Within TM, LiInS2 in R-3m is found to have a formation energy of -1.0 eV per atom.
Within r2SCAN, BaMnN3 in Cmcm is found to have a formation energy of -0.6 eV per atom.
Ca₂ZnNi₂ in Immm, No. 71 was studied in HSE06, where its formation energy equals -0.2 eV per atom.
Within rVV10, Bi₂STeF₂ in P3m1, No. 156 is found to have a formation energy of -1.3 eV per atom.
Ti₄WIr₃ in I4/mmm, No. 139 was studied in PBEsol, where its formation energy equals -0.7 eV per atom.
Ca₂Pt₃Zn in R-3m, No. 166 was studied in HSE06, where its formation energy equals -1.0 eV per atom.
Within PBEsol, TiCu₄Al in F-43m, No. 216 is found to have a formation energy of -0.1 eV per atom.
Within HSE06, HfTaNbC₂ in Imm2, No. 44 is found to have a formation energy of -0.8 eV per atom.
Within SevenNet-0 (machine-learned potential), BeHg3Te4 in P3m1 is found to have a formation energy of -0.2 eV per atom.
Within HSE06, RbCsPb₂As₂ in C2/m, No. 12 is found to have a formation energy of -0.3 eV per atom.
K₃H₂F in I4/mmm, No. 139 was studied in vdW-DF, where its formation energy equals -1.3 eV per atom.
Within HSE06, Cu₂GaAlSeS₃ in P1, No. 1 is found to have a formation energy of -0.8 eV per atom.
Within N12, CdCl₃ in C2, No. 5 (remark: doubtful: it relaxed to a cell whose proportions differ from the given one's by over 8%) is found to have a formation energy of -0.7 eV per atom.
Within r2SCAN, Nb6RuSn in Pm-3 is found to have a formation energy of -0.2 eV per atom.
ordered Ba₂Zn₀.₅Cd₀.₅ in Cmmm, No. 65 was studied in r2SCAN+SOC, where its formation energy equals -0.2 eV per atom.
Within SevenNet-0 (machine-learned potential), KSr3Zn2 in P4mm is found to have a formation energy of -0.1 eV per atom.